Mg4Ni3 (C2/m) (-4.5% biaxial strain in the (001) plane) was studied in DFT-PBEsol, where its DOS within ~0.2 eV of EF equals 0.610 states/eV per atom, its E_strain equals 13.69 meV atom⁻¹ and its mean in-plane stress σ∥ (positive = tensile) equals -2.527 GPa.
AlMoW (Imm2) (at a pressure of 16 GPa) was studied in DFT-PBE, where its DOS within ~0.2 eV of EF equals 0.600 states/eV per atom and its average Fermi velocity equals 5.095 10⁵ m/s.
Ta3Ge4Si2 (C2) was studied in rev-vdW-DF2, where its DOS within ~0.2 eV of EF equals 0.394 states/eV per atom.
ordered PdNiGe0.5Si1.5 (Pm) (+1% equibiaxial strain in (001)) was studied in SCAN, where its DOS within ~0.2 eV of EF equals 0.296 states/eV per atom.
NaS6Sr2Ta (Fm-3m) was studied in DFT-PBEsol, where its DOS within ~0.2 eV of EF equals 0.780 states/eV per atom.
Within WC, CrGe3Y (P6_3/mmc) is found to have a DOS within ~0.2 eV of EF of 0.354 states/eV per atom, a spin polarization around the Fermi energy of -49.35 % and a largest local spin magnetic moment μ_spin of 1.385 Bohr magnetons.
NiAs-type MoN (P6_3/mmc) was studied in revTPSS, where its DOS within ~0.2 eV of EF equals 0.819 states/eV per atom.
Within DFT (LDA), ordered W0.5Mo0.5Ge0.5Si1.5 (Amm2) (remark: doubtful) is found to have a DOS within ~0.2 eV of EF of 0.117 states/eV per atom.